First-principles data

PBEsol gives the (11-20) face of Nb<sub>2</sub>CN in P-6m2, no. 187 (thickness t = 7.4 Å) an average nearest-neighbour interatomic distance of 2.128 Å, an extent of the slab's atomic coordinates along the surface normal of 5.755 Å and a smallest interatomic separation of 2.025 Å.